First-principles data

r²SCAN run on Ca5Rh2Hg (I4/mcm) finished: modulus of rigidity (G) = 16 GPa, Young's modulus E = 43 GPa
r²SCAN run on NdZrSb (I4/mmm) finished: ΔEf = -0.95 eV atom⁻¹
r²SCAN run on MgHgZn2Se4 (I-42m) finished: r2SCAN electronic dielectric constant = 6.50
HSE06+D3 run on NbSe7F48 (R-3) finished: calculated band gap = 1.03 eV
r²SCAN run on FeCo3Al2 (P4/mmm), (102) slab finished: surface energy = 2.59 J/m^2
r²SCAN run on CaFe2SiC (Cmcm), (111) slab finished: surface energy = 1.74 J/m^2
r²SCAN run on Sc2NiSi3 (Fmmm) finished: modulus of rigidity (G) = 76 GPa, Young's modulus E = 187 GPa
r²SCAN run on Pd5B (P21/c), (110) slab finished: surface energy = 1.59 J/m^2